{"formula": "L12 Pt₃Fe", "xc": "revPBE", "remark": "not the ground state", "mean density of states in a window of roughly ±0.2 eV centred on E_F [states/eV per atom]": 0.989, "avg. Fermi velocity v_F [10⁵ m/s]": 3.216, "near-E_F spin polarization [%]": -31.11, "highest spin magnetic moment among all atomic sites [μB]": 3.325, "experimental value": "ordered moment 3.3 μB (Cu3Au type, for Fe, atomically ordered, neutron diffraction)"}
{"formula": "CaCuP", "sg": "P63/mmc", "case": "+3% uniaxial strain along [0001], other dimensions held", "xc": "revTPSS", "mean density of states in a window of roughly ±0.2 eV centred on E_F [states/eV per atom]": 0.187}
{"formula": "cubic ScCo₃C", "sg": "Pm3̄m", "xc": "PBEsol", "remark": "doubtful", "mean density of states in a window of roughly ±0.2 eV centred on E_F [states/eV per atom]": 0.371}
{"formula": "tetragonal NiSi₂", "sg": "I4/mcm", "case": "biaxially strained by +2.4% in the (001) plane", "xc": "PBEsol", "mean density of states in a window of roughly ±0.2 eV centred on E_F [states/eV per atom]": 0.342, "energy relative to the unstrained structure [meV atom⁻¹]": 16.06, "average in-plane stress (σ_xx + σ_yy)/2 (tensile > 0) [GPa]": 8.426}